Computed values

[HSE06 on r2SCAN geometries] a-InGaZnO₄ (cooling rate 270 K/ps), H atom (of a hydroxyl; nearest O at 0.968 and 2.73 Å; its O has Ga at 1.93 Å (which has 4 O), Zn at 2.00 Å (4 O), Ga at 2.29 Å (5 O)) at interstitial H (charge +1; as a hydroxyl; nearest metals Ga at 2.5 Å, Zn at 2.5 Å, Ga at 2.7 Å, Ga at 3.4 Å and In at 3.4 Å) (remark: such values missed their lab check, which had only other elements; a learned potential made the glass): ²H NMR quadrupolar coupling parameter C_Q = 0.297 MHz, quadrupolar asymmetry parameter η_Q = 0.03
[optB88-vdW//rev-vdW-DF2] the reaction Ru(dmpd)* → Ru* + dmpd* on Ru(10-11), dmpd: 2,4-dimethylpentadienyl (remark: the same calculation in rev-vdW-DF2 missed its lab check; no saddle, as the path falls straight to the products): E_a along the proposed path (from the adsorbed reactant) = 0.47 eV
[r2SCAN on HSE06 geometries] α-quartz SiO2 (P3221), C on Si's site next to interstitial O, charge +1, spin 1/2, about C1 symmetry: total spin population on the C atoms = 0.00 electrons, total spin population on the O atoms = 1.00 electrons, total spin population on the Si atoms = 0.00 electrons